DFT results

amorphous HfO2 between TaN(001) electrodes with 4.8 more O per nm², Ta atom (bonded to 1 O at 1.97 Å and 5 N at 2.17 to 2.25 Å; in the electrode's outer plane) in a stack / PBEsol ΔSCF on r2SCAN geometries (remark: atoms' shifts narrowly missed their lab check; one small model of the interface; the stack has a lower, rebuilt form) / offset of the solid's Fermi-referenced Ta 4f binding energy from the vacuum-referenced Ta 4f ionization energy of gaseous TaF5: -11.07 eV / ΔBE (Ta 4f, vs. electrode-interior mean): 0.32 eV / Ta 4f BE shift due to initial-state effects, relative to the average BE inside the electrode: 0.26 eV / final-state relaxation contribution to the Ta 4f binding-energy shift with respect to the average line inside the electrode: 0.06 eV
TiN(001)/a-Ta2O5/TiN(001) MIM structure with 5.2 added oxygen atoms per nm², mean line of the regular Ta atoms 3 to 5.5 Å from the metal in the amorphous Ta2O5 in a stack / PBEsol ΔSCF on r2SCAN geometries (remark: one small model of the interface; the oxide's binding energies are probably too high) / offset of the solid's Fermi-referenced Ta 4f binding energy from the vacuum-referenced Ta 4f ionization energy of gaseous TaF5: -9.89 eV